When an ordered monolayer of the alkyne C6H10 (R-C≡CH → RCC* + ½ H2, R = butyl) on bare NiAl(110) (4.33 molecules per nm², 1 per cell) is calculated with r2SCAN+rVV10 on rev-vdW-DF2 geometries (remark: not checked against measurements), the reaction energy per molecule relative to the uncoated surface and gas-phase molecules (negative = favorable) is -1.76 eV and the work function Φ of the uncoated substrate is 4.90 eV.
When an ordered monolayer of the thiol C4H10S (R-SH → RS* + H*, R = butyl, H* on a surface anion) on bare tetragonal SrTiO3(001), SrO-ended (4.95 molecules per nm², 3 per cell) is calculated with rev-vdW-DF2 (remark: not checked against measurements; protons moved, so the layer isn't quite the equation's product), the reaction energy per molecule relative to the uncoated surface and gas-phase molecules (negative = favorable) is -1.41 eV and the grafting energy per unit area from the vapour onto the ungrafted surface (negative = favourable) is -7.0 eV/nm².
We ran BEEF-vdW on rev-vdW-DF2 geometries on an ordered monolayer of the silanetriol C12H28O3Si (O-H* + R-Si(OH)3 → O-Si(OH)2R* + H2O, R = dodecyl) on α-quartz SiO2(10-10) with 7.6 vicinal silanols per nm² (molecular coverage 3.82 nm⁻², 1 per periodic cell) (remark: not checked against measurements; the silanes aren't cross-linked) and found that its reaction energy per molecule relative to the uncoated surface and gas-phase molecules (negative = favorable) is -1.09 eV.
We ran optB88-vdW on rev-vdW-DF2 geometries on an ordered monolayer of the amine C6H7N (R-NH2 → RNH2*, R = phenyl) on clean Cu(100) (molecular coverage 5.26 nm⁻², 2 per periodic cell) (remark: not checked against measurements; not every molecule is bonded to the surface) and found that its reaction energy per molecule relative to the uncoated surface and gas-phase molecules (negative = favorable) is -0.96 eV.
We ran optB88-vdW on rev-vdW-DF2 geometries on an ordered monolayer of the alkyne C14H26 (R-C≡CH → RCC* + ½ H2, R = dodecyl) on unfunctionalized RuAl(110) (molecular coverage 3.19 nm⁻², 2 per periodic cell) (remark: not checked against measurements; r2SCAN+rVV10's magnetism here may be an artefact) and found that its reaction energy per molecule relative to the uncoated surface and gas-phase molecules (negative = favorable) is -3.30 eV.
When an ordered monolayer of the thiol C11H25NS (R-SH → RS* + H*, R = 11-aminoundecyl, H* on a surface anion) on bare wurtzite ZnO(10-10) (2.98 molecules per nm², 1 per cell) is calculated with BEEF-vdW on rev-vdW-DF2 geometries (remark: not checked against measurements), the reaction energy per molecule relative to the uncoated surface and gas-phase molecules (negative = favorable) is -2.40 eV.
When an ordered monolayer of the phosphonic acid C6H2F5O3P (R-PO(OH)2 → RPO3H* + H*, R = pentafluorophenyl, H* on a surface anion) on bare m-HfO2(001) surface (molecular coverage 2.53 nm⁻², 2 per periodic cell) is calculated with rev-vdW-DF2 (remark: not checked against measurements; the surface may rebuild to a lower form; protons moved, so the layer isn't quite the equation's product; includes a rearrangement of the surface), the reaction energy per molecule relative to the uncoated surface and gas-phase molecules (negative = favorable) is -4.15 eV and the grafting energy per unit area from the vapour onto the ungrafted surface (negative = favourable) is -10.5 eV/nm².
When an ordered monolayer of the phosphonic acid C12H24F3O3P (R-PO(OH)2 → RPO3H* + ½ H2, R = 12,12,12-trifluorododecyl) on clean Al(111) (molecular coverage 4.15 nm⁻², 2 per periodic cell) is calculated with rev-vdW-DF2 (remark: not checked against measurements; a thicker slab binds a little more weakly), the reaction energy per molecule relative to the uncoated surface and gas-phase molecules (negative = favorable) is -3.45 eV and the grafting energy per unit area from the vapour onto the ungrafted surface (negative = favourable) is -14.3 eV/nm².